DFT results

compound  case  method  remark  mean Bader charge of the Ge bonded to it (before the kick) [e]
clean Ge(100)-p(2×2) buckled-dimer surface after addition of 3.1 HBr per nm²  recoil ejection of Br from the surface, Br knocked outward at 0° to the surface normal, no atom higher, 1 Br-Ge bond to the substrate, 1.28 nm² supercell at 0 K  r2SCAN meta-GGA  Bader's method divides the host's own bonds unreliably  0.36